diffusion of the pair of substitutional Mn and a vacancy on Al sites along the Σ3 (112)[1-10] symmetric tilt grain boundary in L12 Al3Sc | RPBE (remark: not checked against measurements) | Em along [1-10] 1.36 eV | Em along [11-1] 1.00 eV | excess migration barrier over bulk for the easiest direction -0.07 eV | migration barrier in the easiest direction minus the bulk's, plus the segregation energy -0.45 eV
hexagonal Ta2AlC [P6_3/mmc, no. 194], Au_i migration | PBEsol on r2SCAN geometries (remark: not checked against measurements) | barrier to migration parallel to the (001) plane 0.39 eV | upper limit on the migration energy for diffusion in all three dimensions 11.57 eV | transition-state solution energy of Au, highest saddle, vs. elemental bulk Au 1.59 eV
diffusion of the pair of substitutional Ta and a vacancy on Al sites in bulk CsCl-type IrAl | RPBE (remark: not checked against measurements) | migration barrier Em 3.91 eV
diffusion of the pair of substitutional C and a vacancy on Si sites along the (114)[1-10] symmetric tilt grain boundary in C11b WSi2 | r²SCAN (remark: not checked against measurements) | Em along [1-10] 1.60 eV | Em along [22-1] 3.02 eV | excess migration barrier over bulk for the easiest direction -0.13 eV | migration barrier in the easiest direction minus the bulk's, plus the segregation energy -3.31 eV
W2C [P-31m], Ir migration by the interstitial mechanism | RPBE on r2SCAN geometries (remark: not checked against measurements) | barrier to migration parallel to the (001) plane 1.23 eV | activation energy for migration in three dimensions 2.21 eV | transition-state solution energy of Ir, highest saddle, vs. elemental bulk Ir 6.08 eV
cubic ScAl [Pm-3m, no. 221], Be diffusion by exchange with a vacancy, substitutional on the Sc site, paired with V_Sc | PBEsol on r2SCAN geometries (remark: not checked against measurements; the whole cell distorts, so it may depend on the cell's size; an upper bound; activation energies built on it missed their lab check) | activation energy for migration in three dimensions 1.62 eV | E_saddle,max (solute hops) − E_min (solute–vacancy pair) 1.29 eV
F interstitial transport along the (101) twin in MnP-structured NiSi | GGA-PBEsol (remark: not checked against measurements; a path might leave an antisite behind; some host atoms leave their sites in the lowest form) | Em along [010] 1.44 eV | Em along [-101] 1.46 eV | excess migration barrier over bulk for the easiest direction 0.97 eV | migration barrier in the easiest direction minus the bulk's, plus the segregation energy -1.37 eV
cubic zirconium carbide [Fm-3m, no. 225], Ge diffusion by exchange with a vacancy, substitutional on the Zr site, paired with V_Zr | PBEsol on r2SCAN geometries (remark: not checked against measurements; a lower path may be missing; activation energies built on it missed their lab check) | activation energy for migration in three dimensions 5.25 eV | E_saddle,max (solute hops) − E_min (solute–vacancy pair) 1.99 eV